Calculated properties

| Crystal | Space group | System | Functional | Remark | Result |
|---|---|---|---|---|---|
| tetragonal Mg₃Zr₄Al | P4/mmm, #123 | - | optB86b-vdW | - | formation energy per atom -0.01 eV per atom |
| Ag2SnCdCl6 | R3 | - | GGA-PBEsol | - | elastic tensor component C13 39.30 GPa; elastic tensor component C33 50.27 GPa; elastic tensor component C44 8.18 GPa; Poisson's ratio (Hill) 0.424; longitudinal sound velocity v_l (polycrystalline) 3.484 km s⁻¹; S-wave velocity of the polycrystalline material 1.267 km s⁻¹ |
| stannite-type Cu₂HgSnTe₄ | - | (001) plane strained biaxially by +1.5% | HSE | - | mean atomic volume 30.8 Å³/atom |
| PdTe5 | P2/m | +1.8% shear strain between [100] and [010] | HSE | - | density of states within about 0.2 eV of the Fermi energy 0.287 states/eV per atom; E_strain 1.015 meV atom⁻¹; shear stress 0.482 GPa |
| tetragonal PdAuAgSn | I-4m2, #119 | - | HSE | - | theoretical band gap 0.00 eV |
| orthorhombic Ti₃Pt₃PbSi₂ | Imm2, #44 | keeping the Ti₃Pt₃GeSi₂ lattice | GGA-PBEsol | - | theoretical direct gap E_g,dir 1.102 eV |
| cubic PtGaGe | F-43m, #216 | - | HSE | without LO-TO splitting | ω_max(Γ) 165 cm⁻¹ |
| orthorhombic AgCu | Pmma, #51 | - | EAM (force field) | - | lowest zone-center optical phonon frequency (negative if imaginary) 78.13 cm⁻¹ |
| orthorhombic Sc₂AlN₃ | Immm, #71 | - | r²SCAN | without LO-TO splitting | ω_max(Γ) 639 cm⁻¹ |
| rhombohedral BiSb | R3m, #160 | - | GGA-PBEsol | - | highest zone-center phonon frequency of the computed cell 121.7 cm⁻¹; ΔH_mix from the R-3m end members Bi and Sb -3.952 meV atom⁻¹ |
| rhombohedral CdZn₂In₂O₆ | R3m, #160 | - | SevenNet-0 (machine-learned potential) | - | lowest zone-center optical phonon frequency (negative if imaginary) 41.95 cm⁻¹ |
| monoclinic Pb₂Zn₃CdO₆ | C2, #5 | - | HISS+SOC | - | lowest zone-center optical phonon frequency (negative if imaginary) -206.0 cm⁻¹ |
| tetragonal Y₄Au₃Li | P4/mmm, #123 | - | vdW-DF3-opt1 | - | mean atomic volume 23.0 Å³/atom |
| hexagonal TiSn | P6₃/mmc, #194 | - | SOGGA | doubtful: it relaxed to a cell whose proportions differ from the given one's by over 8% | mean atomic volume 21.1 Å³/atom |
| monoclinic LaAlSeS | Pm, #6 | +1.6% biaxial strain in (001), no Poisson relaxation | HSE | - | mean nearest-neighbor separation 2.605 Å; shortest La nearest-neighbour distance 3.081 Å; longest La bond length in the first coordination shell 3.208 Å |
| tetragonal Hf₂ZrInC | P4/mmm, #123 | keeping the Hf₂TiInC lattice | GGA-PBEsol | - | ρ_0λ along c 25.87 10⁻¹⁶ Ω m² |